Computed values

* RhPdAs in P4/nmm: PBEsol out-of-plane (c-axis) ρλ product 43.45 10⁻¹⁶ Ω m²
* Sc$_3$Rh$_2$ intermetallic in P$\bar{3}$m1, trigonal, on the lattice of Sc3Pt2: PBEsol out-of-plane (c-axis) ρλ product 10.16 10⁻¹⁶ Ω m²
* SrNiGaGe2 in I4mm, on the lattice of SrNiSnGe2: PBEsol out-of-plane (c-axis) ρλ product 16.69 10⁻¹⁶ Ω m²
* SrCoSi (strontium cobalt silicide) in P4/nmm, tetragonal: r2SCAN out-of-plane (c-axis) ρλ product 19.32 10⁻¹⁶ Ω m²
* IrO$_2$ (iridium oxide) in P4$_2$/mnm, tetragonal: PBEsol out-of-plane (c-axis) ρλ product 15.38 10⁻¹⁶ Ω m²
* Sr$_2$Cu$_3$Ge (strontium copper germanide) in R$\bar{3}$m, rhombohedral, on the lattice of Sr2Pd3Ge: PBEsol out-of-plane (c-axis) ρλ product 10.88 10⁻¹⁶ Ω m²
* Zn2MgAl2 in I4/mmm: r2SCAN out-of-plane (c-axis) ρλ product 31.37 10⁻¹⁶ Ω m²
* TaCuGe (tantalum copper germanide) in P6$_3$/mmc, hexagonal, on the lattice of ZrCuGe: r2SCAN out-of-plane (c-axis) ρλ product 17.41 10⁻¹⁶ Ω m²